First-principles data

PET-OMat-S (machine-learned potential) predicts that SnPb3Se3Te [P4mm] (remark: doubtful: it includes the strain energy of another functional's geometry) has a formation enthalpy of -0.49 eV atom⁻¹.
PBEsol gives germanium (Ge) [P43212] an energy relative to the lonsdaleite phase of 85.11 meV/atom.